crystal & space group & system & method & remark & result \\
\hline
Sr2NBr & R-3m & - & r2SCAN meta-GGA & - & electron Fröhlich coupling constant 2.09; polaronic binding energy of a conduction electron 86 meV; electron-polaron mass m$_{pol}$ 0.84 m₀; hole–LO-phonon Fröhlich coupling α$_h$ 7.27; mean longitudinal optical phonon energy 40 meV \\
Sr$_2$ZnAs$_2$ & Cmc2$_1$, no. 36 & - & r2SCAN+rVV10 and r2SCAN & signs depend on the cell's orientation & piezoelectric coefficient d$_{15}$ -2.2 pC/N; piezoelectric coefficient d$_{24}$ -18.9 pC/N; piezoelectric coefficient d$_{31}$ -0.6 pC/N; piezoelectric coefficient d$_{32}$ -25.7 pC/N; piezoelectric coefficient d$_{33}$ 29.6 pC/N \\
YSc(AsO4)2 & I-4m2 & at 600 K & r2SCAN meta-GGA & - & third- to second-order force ratio F$_3$/F$_2$ in percent at classical thermal displacements 20; four-phonon scattering as a percentage of all scattering of heat-carrying phonons 12; percentage contribution of tunneling to thermal conductivity 18 \\
K$_3$ScP$_2$ & Ibam, no. 72 & 600 K & r2SCAN+rVV10 & - & median MFP of heat-carrying phonons 4.1 nm; median v$_g$ (heat carriers) 2.1 km/s; κ-weighted median phonon relaxation time 2.1 ps \\
Cs2K2RuO4 & C2/m & at 300 K & r2SCAN meta-GGA & - & third- to second-order force ratio F$_3$/F$_2$ in percent at classical thermal displacements 24; four-phonon scattering as a percentage of all scattering of heat-carrying phonons 9; percentage contribution of tunneling to thermal conductivity 12 \\
Pb$_2$Te$_3$ & C2/c, no. 15 & - & r2SCAN and r2SCAN+rVV10 & - & highest LO frequency of the IR-active modes 114 cm-1 \\
MgZnZrO$_4$ & Imma, no. 74 & 600 K & r2SCAN meta-GGA & - & lattice thermal conductivity 4.9 W/(m K); phonon thermal conductivity of the isotopically pure crystal 4.9 W/(m K); polycrystalline lattice thermal conductivity (100 nm grain size) 3.5 W/(m K); lattice heat diffusivity 1.5 mm²/s; C$_V$ per unit volume 3.29 MJ/(m³ K); anharmonic phonon linewidth as a percentage of phonon frequency (weighted by heat capacity) 5.3 \\
Mg$_2$MnN$_2$ & C2/m, no. 12 & - & HSE06 hybrid DFT & - & high-frequency relative permittivity 11.8; refraction index 3.43; birefringence magnitude 1.172; reflectance in the transparent region below the gap 0.301; electronic polarizability α$_e$ 11.1 Å³ per formula unit \\
YNi$_3$Ga$_2$ & P6/mmm, no. 191 & - & r2SCAN meta-GGA & - & energy below which phonons contribute half of the electrical resistivity at 77 K 13 meV \\
Mg$_2$FeO$_4$ & Cmmm, no. 65 & 600 K & r2SCAN+U & - & lattice thermal conductivity 11 W/(m K); phonon thermal conductivity of the isotopically pure crystal 11 W/(m K); polycrystalline lattice thermal conductivity (100 nm grain size) 8.8 W/(m K); lattice heat diffusivity 2.9 mm²/s; C$_V$ per unit volume 3.71 MJ/(m³ K); anharmonic phonon linewidth as a percentage of phonon frequency (weighted by heat capacity) 2.1 \\
YTa(PO$_4$)$_2$(SO$_4$) & Cc, no. 9 & - & r2SCAN meta-GGA & - & largest electro-optic tensor element r$_{ij}$ 3.04 pm/V; maximum n³r 14.3 pm/V; maximum electro-optic figure of merit n³r/ε (ε along the field) 1.65 pm/V \\
YCrO$_4$F & C2/m, no. 12 & - & r2SCAN meta-GGA & without LO-TO splitting & highest Γ-point phonon frequency 1009 cm-1 \\
Cu$_2$HgSiTe$_2$Se$_2$ & C2, no. 5 & - & r2SCAN+SOC & The undoped crystal's own electrons and holes change the coefficient by 10 μV/K or more up to 10¹⁹ per cm³ at 600 K and up to 10²⁰ at 900 K, and the second set's often at heavier doping and lower temperature too. Those values, of which some even have their sign reversed, hang on the gap, and on giving electrons and holes the same relaxation time. r2SCAN usually makes a gap too narrow. HSE06 gives these bands a gap of 0.76 eV & intrinsic conductivity per unit relaxation time (σ/τ) along the best-conducting principal axis at T = 300 K 0.026 ×10¹⁸ per Ω m s; intrinsic conductivity per unit relaxation time (σ/τ) along the best-conducting principal axis at T = 600 K 0.42 ×10¹⁸ per Ω m s; intrinsic conductivity per unit relaxation time (σ/τ) along the best-conducting principal axis at T = 900 K 1.6 ×10¹⁸ per Ω m s; undoped electrical conductivity over relaxation time along the second principal axis at 300 K 0.018 ×10¹⁸ per Ω m s; undoped electrical conductivity over relaxation time along the second principal axis at 600 K 0.36 ×10¹⁸ per Ω m s; undoped electrical conductivity over relaxation time along the second principal axis at 900 K 1.6 ×10¹⁸ per Ω m s \\
Dy3InC & Pm-3m & electrons & HSE06 hybrid DFT & - & (S²σ/τ)_max at T = 300 K 3.6 ×10¹⁰ W/(m K² s); (S²σ/τ)_max at T = 600 K 13 ×10¹⁰ W/(m K² s); (S²σ/τ)_max at T = 900 K 25 ×10¹⁰ W/(m K² s) \\
YCu$_3$(OH)$_6$Cl$_3$ & P$\bar{3}$m1, no. 164 & - & r2SCAN meta-GGA & - & c$_v$ at 298 K 0.629 kJ/(kg K) \\
ordered Hg$_{0.4}$Cd$_{0.4}$Zn$_{0.2}$Se & I$\bar{4}$m2, no. 119 & - & HSE06+SOC & - & S (undoped, τ ∝ 1/DOS, 600 K) -558 uV/K; S (undoped, τ ∝ 1/DOS, 900 K) -362 uV/K \\